First-principles data

GGA-PBEsol gives Ba$_{2}$TeSe$_{2}$S in P1, #1 (remark: doubtful: the k-mesh, or the interpolation on it, may be too coarse) an energy relative to the composition-weighted average of Ba$_{2}$Se$_{3}$S and Ba$_{2}$Te$_{3}$S in their P1 forms of 4.322 meV/atom.